DFT results

DFT-PBEsol predicts that SrSn3(PO4)4 (P2_1, monoclinic) has a heat of formation of -2.22 eV atom⁻¹. DFT (r2SCAN) predicts that SrF2 (Pnma) has a heat of formation of -4.21 eV atom⁻¹. When SrF2 (Fm-3m) is measured, the formation enthalpy is -1216.3 kJ/mol, or -4.202 eV/atom (298 K). r2SCAN+rVV10 predicts that CdAl2SiAs4 (P-42m, tetragonal) has a heat of formation of -0.34 eV atom⁻¹. DFT (r2SCAN) gives Na3Mo8N12 (C2/m, monoclinic) a heat of formation of -0.59 eV atom⁻¹. r2SCAN+rVV10 predicts that Zn11Fe4PtI32 (P1, triclinic) has a heat of formation of -0.51 eV atom⁻¹. DFT (r2SCAN) predicts that LiAu14Zn10In3 (P1, triclinic) has a heat of formation of -0.23 eV atom⁻¹. DFT (r2SCAN) gives Ru3Ge (P6_3/mmc, hexagonal) a heat of formation of 0.12 eV atom⁻¹. DFT (r2SCAN) gives Zr7Ni8AlAs8 (Pm, monoclinic) a heat of formation of -0.84 eV atom⁻¹. r2SCAN+rVV10 gives Cs3NaPt2Te6 (C2/m, monoclinic) a heat of formation of -0.70 eV atom⁻¹. DFT (r2SCAN) predicts that NiGe2O6 (P42/mnm) has a heat of formation of -1.46 eV atom⁻¹. DFT (r2SCAN) predicts that Nd2Ni2In (Cmmm, orthorhombic) has a heat of formation of -0.46 eV atom⁻¹. DFT (r2SCAN) gives BaSiC3 (R-3m) a heat of formation of -0.24 eV atom⁻¹. DFT (r2SCAN) gives Cu2Cd2Zn2GeS7 (Imm2) a heat of formation of -0.65 eV atom⁻¹. DFT (r2SCAN) predicts that Zr3Sn (I4/mmm) has a heat of formation of -0.37 eV atom⁻¹. r2SCAN+rVV10 gives ordered Mg0.75Zn0.25O (P6_3/mmc, hexagonal) a heat of formation of -2.62 eV atom⁻¹. DFT (LDA) predicts that KCa4Y3ZrSb3Se4Cl (P4/nmm, tetragonal) has a heat of formation of -1.67 eV atom⁻¹.